| formula | symmetry | theory | remark | E_f [eV per atom] |
|---|---|---|---|---|
| Ge9C | R3m | vdW-DF3-opt2 | doubtful: it includes the strain energy of another functional's geometry | 0.27 |
| Nb3Te2Se4 | P1, No. 1 | r2SCAN+D3(BJ)-ATM | - | -0.83 |